Computed values

an AgAlP<sub>2</sub>S<sub>6</sub> monolayer with the CuInP<sub>2</sub>S<sub>6</sub> prototype structure (undisplaced configuration, lattice relaxed independently) was studied in GGA-PBEsol (remark: not checked against measurements; it has no polar well), where its E − E<sub>polar</sub> equals 0.0 meV per 10-atom cell.

an AgAlP<sub>2</sub>Se<sub>6</sub> monolayer with the CuInP<sub>2</sub>S<sub>6</sub> prototype structure (undisplaced configuration, lattice relaxed independently) was studied in r²SCAN (remark: not checked against measurements; it has no polar well), where its E − E<sub>polar</sub> equals -0.01 meV per 10-atom cell.

Within GGA-PBEsol, a CuAlP<sub>2</sub>S<sub>6</sub> monolayer with the CuInP<sub>2</sub>S<sub>6</sub> prototype structure (antipolar form with alternate rows of cells pointing opposite ways, on the polar phase's lattice) (remark: not checked against measurements) is found to have an E − E<sub>polar</sub> of -85.1 meV per 10-atom cell.

a CuInP2S6-type monolayer of AgScP2Se6 (in a form with no polar shift, on its own relaxed lattice) was studied in DFT-LDA (remark: not checked against measurements; it has no polar well), where its E − E<sub>polar</sub> equals 0.0 meV per 10-atom cell.